{"formula": "cubic Ba2BiTaO6", "case": "+3% uniaxial strain along [111], other dimensions held", "xc": "GGA-PBEsol", "CBM effective mass [mₑ]": 0.61}
{"formula": "AlSiGeNbO8", "sg": "I-4m2", "xc": "optB88-vdW", "CBM effective mass [mₑ]": 1.69}